Calculations on FePd2Pt2 (No. 139) with r2SCAN yield an ε″ (interband, 0.5 eV) of 106, an ε″ (interband, 0.75 eV) of 78, an ε″ (interband, 1 eV) of 51, an ε″ (interband, 1.25 eV) of 44, an ε″ (interband, 1.5 eV) of 37 and an ε″ (interband, 2 eV) of 22.

Calculations on FrCdAuS2 (No. 67) with r2SCAN+rVV10 yield a volume of 28.3 Å³/atom.